Simulation summary

When monoclinic Pd$_{2}$Eu$_{5}$ (C2/c) is calculated with DFT-PBEsol, the shortest interatomic distance is 2.936 Å.

When monoclinic silver gallium telluride (P2$_{1}$/c) is calculated with hybrid DFT (HSE06), the shortest interatomic distance is 2.633 Å.

When Ca2CrNbO6 (P21/c) is calculated with hybrid DFT (HSE06) (remark: not the ground state), the shortest interatomic distance is 1.969 Å.

We ran DFT (r2SCAN) on monoclinic Ti$_{4}$CN$_{3}$ (P2/c) and found that its shortest interatomic distance is 2.096 Å.

When monoclinic InPd$_{7}$Sb$_{2}$As$_{2}$ (C2/m) is calculated with DFT (r2SCAN), the shortest interatomic distance is 2.439 Å.

We ran DFT (r2SCAN) on CdSn5Se6 (C2/m) and found that its shortest interatomic distance is 2.861 Å.

We ran DFT-PBEsol on monoclinic Bi$_{2}$In$_{8}$Au (C2/m) and found that its shortest interatomic distance is 2.762 Å.

When monoclinic Ni$_{6}$PdFe$_{2}$ (C2/m) is calculated with DFT-PBEsol, the shortest interatomic distance is 2.421 Å.